Formula; Symmetry; System; Theory; Remark; Result
NbAl3 (niobium trialuminide); I4/mmm; D0₂₂ structure, equibiaxial tensile loading of the (110) plane, plane normal stress-free; r2SCAN meta-GGA; past the first instability in r2SCAN; "in-plane Cauchy stress (σ_1 + σ_2)/2 under 14% biaxial strain 24.2 GPa; in-plane Cauchy stress (σ_1 + σ_2)/2 under 16% biaxial strain 24.9 GPa; in-plane Cauchy stress (σ_1 + σ_2)/2 under 18% biaxial strain 25.1 GPa; in-plane Cauchy stress (σ_1 + σ_2)/2 under 20% biaxial strain 24.9 GPa; in-plane Cauchy stress (σ_1 + σ_2)/2 under 22% biaxial strain 24.6 GPa; in-plane Cauchy stress (σ_1 + σ_2)/2 under 24% biaxial strain 24.0 GPa"
InAs (indium monoarsenide); F-43m; (100) equi-biaxial tensile straining with free Poisson relaxation perpendicular to the plane; RPBE; -; in-plane Cauchy stress (σ_1 + σ_2)/2 under 22% biaxial strain -2.34 GPa
WC (tungsten monocarbide); P-6m2; WC prototype, isotropic in-plane tensile strain in (11-20), out-of-plane dimension relaxed; GGA-PBEsol; past the first instability in r2SCAN; "in-plane Cauchy stress (σ_1 + σ_2)/2 under 12% biaxial strain 67.7 GPa; in-plane Cauchy stress (σ_1 + σ_2)/2 under 14% biaxial strain 69.8 GPa; in-plane Cauchy stress (σ_1 + σ_2)/2 under 16% biaxial strain 69.2 GPa; in-plane Cauchy stress (σ_1 + σ_2)/2 under 18% biaxial strain 53.8 GPa"